formula	system	theory	remark	result
single ruthenium adatom at a close-packed step of Ni(100)	-	RPBE	the adatom is metastable, as it's lower once it enters or rearranges the surface	adsorption energy difference between the foot of the step and the terrace (step minus terrace, negative if the step is favored) -0.368 eV
bare Ir(111) surface	band of the Si-H stretch of SiH bonded to three Ir (one mode per cell) at the reacting site after the step SiH2Cl* → SiH2* + Cl* (earlier: SiH2Cl2 dissociates at its bond to Cl), simulation cell of 1.0 nm²	rev-vdW-DF2	such values missed their lab check in r2SCAN+rVV10; one H had left the Si atom beforehand, which the equation doesn't show; the product may have lower forms	ω$_{harm}$ 2135 1/cm
reaction AlClI* → AlI* + Cl* on Al-terminated D023-ZrAl$_3$(110)	-	harmonic transition-state theory on rev-vdW-DF2	this method missed its lab check on barriers	log10 of the forward rate constant in s⁻¹ at 200 °C 9.1; log10 of the forward rate constant in s⁻¹ at 300 °C 9.7; log10 of the forward rate constant in s⁻¹ at 400 °C 10.1; log10 of the reverse reaction rate per site in s⁻¹ at unit coverages and 300 °C 11.0
a-In–Ga–Zn–O with cation ratio In:Ga:Zn = 3:1:1	O atom (bonded to 3 In and 1 Ga at 1.82 to 2.39 Å), quenched structure 8, no defects	DFT-r2SCAN	such values missed their lab check; a learned potential made the glass	¹⁷O C_Q -2.38 MHz; quadrupole asymmetry parameter η 0.66
bare Ge(100), with buckled dimers (p(2×2))	surface Ge atom (bonded to 3 Ge, and to S of the adsorbate; 0.7 Å below the adsorbate-free surface's top heavy atom) beside intact adsorbed H2S, coverage 0.78 per nm²	r²SCAN on r²SCAN+rVV10 geometries	-	ground-state QTAIM charge of Ge 0.13 e; Bader charge of Ge with the core hole (hole charge included) -0.10 e
bare Ru(0001)	band of the symmetric Ru-C stretch of CH3 bonded to two Ru (one mode per cell) at the reacting site after the step AlMe3 → AlMe2* + Me*, 1.0 nm² cell	r²SCAN+rVV10	not checked against measurements; the product may have lower forms	IR intensity per cell from the dynamic dipole normal to the surface 0.2 km/mol
amorphous phase of Y$_2$O$_3$	one triplet O2 molecule, at the bottleneck in one periodic cell, closest contact 2.18 Å between O of the gas and O of the glass, opening centred 1.6 Å from the nearest atom of the undisturbed structure	r²SCAN on r²SCAN+rVV10 geometries	not checked against measurements; a learned potential made the glass; bonds of the glass change; the search can miss sites where the gas takes an electron or reacts; for the intact gas, which may also react with the glass; the gas reacts beyond the saddle; counted from a lower form of the glass; the gas is partly an ion, which semilocal DFT favours; some of the gas's spin passes to the glass; one of the path's saddles is unconfirmed, so the barrier may be too low; a lower path may be missing	permeation barrier (highest point on the lowest-barrier path through the glass, relative to the free gas) 2.82 eV; migration barrier from the lowest-energy site to the highest saddle point on the most favorable path through the glass 2.10 eV
tetragonal (P42/nmc) phase of ZrO$_2$ doped with Nd on 6.25% of cation sites, with 1.56% of the O sites vacant for charge compensation	epitaxial constraint: polar phase (001), biaxial strain -2%, orientation of lowest energy for this phase, 1 SQS, Zr$_{30}$Nd$_2$O$_{63}$	r²SCAN+rVV10	-	ρ 6.209 g/cm^3; effective polar optical phonon frequency 235 1/cm